DFT results

α-cristobalite SiO2(101) with 4.9 single silanols per nm², reaction Mg-O-H* + SiH3(NiPr2) → Mg-O-SiH3* + HNiPr2 (next cycle's ligand exchange; following O-H* + MgCp2 → O-Mg(C5H5)* + CpH and then O-Mg(C5H5)* + H2O → O-Mg(OH)* + CpH; the grafted Mg is bonded to two O and one OH of the surface), 1.63 nm² cell; HSE06-D3(BJ)//r²SCAN+rVV10 (remark: the reference surface relaxed to a lower form; the starting fragment isn't quite the equation's; the surface rearranged as it relaxed); calculated initial band gap E_g of the thin slab with its surface states: 6.38 eV; slab HOMO energy vs. vacuum before reaction: -7.51 eV; slab LUMO energy relative to vacuum before the reaction step: -1.13 eV; calculated E_gap (thin slab, incl. surface states, after reaction, any gas product removed): 6.50 eV; energy of the slab's highest occupied state with respect to vacuum after reaction and desorption of any gaseous byproduct: -7.75 eV; lowest unoccupied energy level of the product slab with respect to vacuum, without any gaseous by-product: -1.25 eV